| Compound | Space group | System | Functional | Remark | Result |
|---|---|---|---|---|---|
| tetragonal La2O5Pt2 | P4_2/m, #84 | evaluated at temperature T = 600 K | DFT (r2SCAN) | - | κ_L,a 3.4 W/(m·K); phonon thermal conductivity along b 3.4 W/(m·K); LTC along the c-axis 5.6 W/(m·K) |
| orthorhombic La4O4S3 | Amm2, #38 | evaluated at temperature T = 600 K | DFT (r2SCAN) | - | phonon thermal conductivity 2.9 W/(m·K); κ_lat without phonon-isotope scattering 2.9 W/(m·K); lattice thermal conductivity at a grain size of 100 nm 2.3 W/(m·K); lattice thermal diffusivity 1.5 mm²/s; volumetric heat capacity at constant volume 1.99 MJ/(m³ K); specific-heat-weighted anharmonic phonon linewidth in percent of frequency 4.1 |
| trigonal CsO8S2V | P-3, #147 | evaluated at temperature T = 600 K | r2SCAN+U | - | κ_L,a 1.5 W/(m·K); phonon thermal conductivity along b 1.5 W/(m·K); LTC along the c-axis 0.68 W/(m·K) |
| Ba2FeAs2O6 | C2/m | at 300 K | r2SCAN+U | - | phonon thermal conductivity 1.7 W/(m·K); κ_lat without phonon-isotope scattering 1.7 W/(m·K); lattice thermal conductivity at a grain size of 100 nm 1.4 W/(m·K); lattice thermal diffusivity 0.92 mm²/s; volumetric heat capacity at constant volume 1.90 MJ/(m³ K); specific-heat-weighted anharmonic phonon linewidth in percent of frequency 5.6 |
| tetragonal lanthanum iron arsenide oxide | - | evaluated at temperature T = 300 K | DFT (r2SCAN) | - | phonon thermal conductivity 12 W/(m·K); κ_lat without phonon-isotope scattering 12 W/(m·K); lattice thermal conductivity at a grain size of 100 nm 7.1 W/(m·K); lattice thermal diffusivity 5.7 mm²/s; volumetric heat capacity at constant volume 2.04 MJ/(m³ K); specific-heat-weighted anharmonic phonon linewidth in percent of frequency 1.1 |
| orthorhombic scandium oxybromide | Pmmn, #59 | evaluated at temperature T = 600 K | r2SCAN+rVV10 | - | phonon thermal conductivity 2.7 W/(m·K); κ_lat without phonon-isotope scattering 2.7 W/(m·K); lattice thermal conductivity at a grain size of 100 nm 2.5 W/(m·K); lattice thermal diffusivity 1.4 mm²/s; volumetric heat capacity at constant volume 1.96 MJ/(m³ K); specific-heat-weighted anharmonic phonon linewidth in percent of frequency 6.5 |
| SrMnIrO6 | P312 | at 300 K | r2SCAN+U | - | phonon thermal conductivity 7.1 W/(m·K); κ_lat without phonon-isotope scattering 7.1 W/(m·K); lattice thermal conductivity at a grain size of 100 nm 4.8 W/(m·K); lattice thermal diffusivity 3.1 mm²/s; volumetric heat capacity at constant volume 2.32 MJ/(m³ K); specific-heat-weighted anharmonic phonon linewidth in percent of frequency 1.0 |
| trigonal ordered MoSe1.5S0.5 | P3m1, #156 | evaluated at temperature T = 300 K | r2SCAN+rVV10 | - | κ_L,a 58 W/(m·K); phonon thermal conductivity along b 58 W/(m·K); LTC along the c-axis 1.6 W/(m·K) |
| orthorhombic ruthenium dinitride | Pnnm, #58 | evaluated at temperature T = 600 K | DFT (r2SCAN) | metallic, and in good metals electrons carry most of the heat; by r2SCAN, their part is 23 W/(m K) at 300 K; the lattice part leaves out scattering by electrons, so may be too high | phonon thermal conductivity 13 W/(m·K); κ_lat without phonon-isotope scattering 13 W/(m·K); lattice thermal conductivity at a grain size of 100 nm 9.7 W/(m·K); lattice thermal diffusivity 3.2 mm²/s; volumetric heat capacity at constant volume 4.07 MJ/(m³ K); specific-heat-weighted anharmonic phonon linewidth in percent of frequency 3.4 |
| monoclinic scandium niobate | C2/m, #12 | evaluated at temperature T = 600 K | DFT (r2SCAN) | - | κ_L,a 3.9 W/(m·K); phonon thermal conductivity along b 6.8 W/(m·K); LTC along the c-axis 3.6 W/(m·K) |
| rhombohedral LuTe2Tl | R-3m, #166 | evaluated at temperature T = 300 K | r2SCAN+rVV10 | - | phonon thermal conductivity 1.3 W/(m·K); κ_lat without phonon-isotope scattering 1.3 W/(m·K); lattice thermal conductivity at a grain size of 100 nm 1.0 W/(m·K); lattice thermal diffusivity 1.1 mm²/s; volumetric heat capacity at constant volume 1.24 MJ/(m³ K); specific-heat-weighted anharmonic phonon linewidth in percent of frequency 2.9 |
| baddeleyite-type NbON | P21/c | at 600 K | DFT (r2SCAN) | - | κ_L,a 8.8 W/(m·K); phonon thermal conductivity along b 9.5 W/(m·K); LTC along the c-axis 9.1 W/(m·K) |
| trigonal Ga5La3O14Zr | P321, #150 | evaluated at temperature T = 300 K | DFT (r2SCAN) | - | phonon thermal conductivity 1.4 W/(m·K); κ_lat without phonon-isotope scattering 1.4 W/(m·K); lattice thermal conductivity at a grain size of 100 nm 1.3 W/(m·K); lattice thermal diffusivity 0.59 mm²/s; volumetric heat capacity at constant volume 2.40 MJ/(m³ K); specific-heat-weighted anharmonic phonon linewidth in percent of frequency 3.7 |
| monoclinic C3GaNSi3 | Pm, #6 | evaluated at temperature T = 300 K | DFT (r2SCAN) | - | κ_L,a 140 W/(m·K); phonon thermal conductivity along b 190 W/(m·K); LTC along the c-axis 140 W/(m·K) |
| trigonal F6IrRu | P312, #149 | evaluated at temperature T = 600 K | DFT (r2SCAN) | - | κ_L,a 3.9 W/(m·K); phonon thermal conductivity along b 3.9 W/(m·K); LTC along the c-axis 5.7 W/(m·K) |
| arsenopyrite-type AsFeSe | - | evaluated at temperature T = 300 K | DFT (r2SCAN) | - | phonon thermal conductivity 25 W/(m·K); κ_lat without phonon-isotope scattering 27 W/(m·K); lattice thermal conductivity at a grain size of 100 nm 14 W/(m·K); lattice thermal diffusivity 10 mm²/s; volumetric heat capacity at constant volume 2.38 MJ/(m³ K); specific-heat-weighted anharmonic phonon linewidth in percent of frequency 0.25 |